orthorhombic SiSe (silicon monoselenide) (space group Cmc2_1, no. 36) | DD-r²SCANH with spin-orbit coupling | calculated band-gap energy: 1.20 eV